Within rev-vdW-DF2, an ordered monolayer of the phosphonic acid C11H25O4P (R-PO(OH)2 → RPO3H* + H*, R = 11-hydroxyundecyl, H* on a surface anion) on bare rutile TiO2(110) (3.49 molecules per nm², 2 per cell) (remark: not checked against measurements; sensitive to the slab's thickness; protons moved, so the layer isn't quite the equation's product) is found to have a reaction energy per molecule relative to the uncoated surface and gas-phase molecules (negative = favorable) of -3.35 eV and a ΔE$_{rxn}$ per unit area (vs uncoated surface + gas, negative if exothermic) of -11.7 eV/nm². Within rev-vdW-DF2, an ordered monolayer of the thiol C11H24OS (R-SH → RS* + ½ H2, R = 11-hydroxyundecyl) on Rh(111) (clean surface) (4.02 molecules per nm², 1 per cell) (remark: not checked against measurements) is found to have a reaction energy per molecule relative to the uncoated surface and gas-phase molecules (negative = favorable) of -2.96 eV, a ΔE$_{rxn}$ per unit area (vs uncoated surface + gas, negative if exothermic) of -11.9 eV/nm² and a substrate workfunction (WF) before SAM deposition of 5.47 eV. An ordered monolayer of the sulfonic acid C12H26O3S (R-SO3H → RSO3* + ½ H2, R = dodecyl) on clean RuAl(110) (3.99 molecules per nm², 1 per cell) was studied in rev-vdW-DF2 (remark: not checked against measurements; r2SCAN+rVV10's magnetism here may be an artefact), where its reaction energy per molecule relative to the uncoated surface and gas-phase molecules (negative = favorable) equals -2.50 eV, its ΔE$_{rxn}$ per unit area (vs uncoated surface + gas, negative if exothermic) equals -10.0 eV/nm² and its substrate workfunction (WF) before SAM deposition equals 4.97 eV. Within rev-vdW-DF2, an ordered monolayer of the silanetriol C6H8O3Si (O-H* + R-Si(OH)3 → O-Si(OH)2R* + H2O, R = phenyl) on hydroxylated wurtzite ZnO(0001), with 5.6 bridging OH per nm² (3.7 molecules per nm², 2 per cell) (remark: not checked against measurements; the polar slab has an unscreened field; the silanes aren't cross-linked; protons moved, so the layer isn't quite the equation's product; includes a rearrangement of the surface) is found to have a reaction energy per molecule relative to the uncoated surface and gas-phase molecules (negative = favorable) of -1.84 eV and a ΔE$_{rxn}$ per unit area (vs uncoated surface + gas, negative if exothermic) of -6.8 eV/nm².